Calculated properties

interstitial copper near the interface between amorphous HfO2 and the underlying amorphous In3GaZn2O8, in a-In3GaZn2O8, 0.5 Å from interface 2, bonded to 4 O + 1 Zn for q = +3 and 2 O + 1 Zn for q = +1 by TASK (remark: one site in one model; shallow levels aren't counted; includes a wider rearrangement of the stack) → stable charge state q at E_F = E_V (amorphous In3GaZn2O8) 3 e, q(E_F = E_CBM), a-In3GaZn2O8 1 e